Simulation summary

1. C3 Ho2 Mo2 (space group C2/m, No. 12): r²SCAN states at the Fermi level 0.22 per eV per atom
2. Al16 Pt9 Sr2 (space group Immm, No. 71): r²SCAN states at the Fermi level 0.32 per eV per atom
3. IrInSn (space group F-43m): r²SCAN states at the Fermi level 0.50 per eV per atom
4. Ca1 Ni4 Sn2 Y1 (space group P-6m2, No. 187): r²SCAN states at the Fermi level 0.62 per eV per atom
5. Br12 Ge1 Pu7 (space group R-3, No. 148): r2SCAN+U states at the Fermi level 0.68 per eV per atom
6. Cr2 Nb1 Si6 (space group C222, No. 21): r²SCAN states at the Fermi level 0.14 per eV per atom
7. Cu2 Pt8 Ti1 (space group C2/m, No. 12): r²SCAN states at the Fermi level 0.78 per eV per atom
8. Ag4 Al3 Ca2 Mg1 (space group P-4m2, No. 115): r²SCAN states at the Fermi level 0.47 per eV per atom
9. Ca2AuAl3 (space group P63/mmc): r²SCAN states at the Fermi level 0.29 per eV per atom
10. Ge1 N2 V4 Zn1 (space group P-6m2, No. 187): r²SCAN states at the Fermi level 0.45 per eV per atom
11. La16Co5Ir3 (space group Cm): r²SCAN states at the Fermi level 0.89 per eV per atom
12. Ag5 Bi1 Se6 (space group C2/m, No. 12): r²SCAN states at the Fermi level 0.43 per eV per atom
13. Ca2Ni4RhGe3 (space group P-4m2): r²SCAN states at the Fermi level 0.80 per eV per atom
14. Zr2Rh5In (space group Pbam): r²SCAN states at the Fermi level 0.59 per eV per atom
15. Heusler Ru2TiGa (space group Fm-3m, No. 225): r²SCAN states at the Fermi level 0.79 per eV per atom
16. Ag4AuZn (space group Amm2): r²SCAN states at the Fermi level 0.28 per eV per atom